Calculated properties

Q: What does DFT (PBEsol) give for ordered Mg₀.₅Cd₀.₅Cu₂P₂ (C2/m)?
A: The calculated band gap is 0.00 eV.

Q: What does hybrid DFT (HSE06) give for MgScPdNi (F-43m)?
A: The calculated band gap is 0.00 eV.

Task: estimate the WC result for HfTi₂Zn₂Al₂ intermetallic (C2/m).
Answer: calculated band gap 0.00 eV

Q: What does ωB97X give for Ca₆NAsBi₂ (Fm3̄m)?
A: The calculated band gap is 4.23 eV.

When unstrained VRu (CsCl type, Pm-3m) is measured, the band gap is 0 eV (a metal, no gap).
Task: estimate the hybrid DFT (HSE06) result for B2 VRu (Pm-3m) (-1.2% uniaxial strain along [111]).
Answer: calculated band gap 0.00 eV

Task: estimate the DFT (LDA) result for Ba₃Ge₂Si₂ (Immm) (at 3 GPa).
Answer: calculated band gap 0.00 eV

Task: estimate the rev-vdW-DF2 result for ruthenium bismuth bromide (RuBi₄Br₂) (I4/m) (remark: doubtful: the cell's symmetry or starting geometry may have kept it from a lower structure).
Answer: calculated band gap 0.39 eV

Q: What does DFT (r2SCAN) give for FeRhAl₂ intermetallic (P4/mmm) (in the FeCoAl₂ lattice)?
A: The calculated band gap is 0.00 eV.

Task: estimate the DD-r2SCANH result for rubidium copper calcium sulfide (RbCuCaS₂) (Cmme).
Answer: calculated band gap 4.40 eV

Task: estimate the DFT (PBEsol) result for PuGaSn intermetallic (P6/mmm).
Answer: calculated band gap 0.00 eV

Task: estimate the HSE06+D3(BJ) result for C₁₀H₄Br₂N₄S₄ (P2₁/c) (at 2 GPa).
Answer: calculated band gap 1.92 eV

Q: What does DFT (r2SCAN) give for ordered Mg₀.₅Cd₀.₅Y₃In₂ (P4/mmm)?
A: The calculated band gap is 0.00 eV.

Q: What does LAK give for CoNi5Te8 (F-43m)?
A: The calculated band gap is 0.00 eV.

Task: estimate the DFT (PBEsol) result for Co₅Ga₆ intermetallic (Immm) (uniaxial strain ∥ [100]: -2%).
Answer: calculated band gap 0.00 eV

Task: estimate the DFT (PBEsol) result for ordered Sn₀.₂Ge₀.₈S₀.₆Te₀.₄ (I4mm) (remark: doubtful: the gap is so narrow that the bands may be crossed or inverted).
Answer: calculated band gap 0.07 eV

Q: What does DD-RSH-CAM give for C4HN5 (P21/c) (+1% uniaxial strain along [100])?
A: The calculated band gap is 7.07 eV.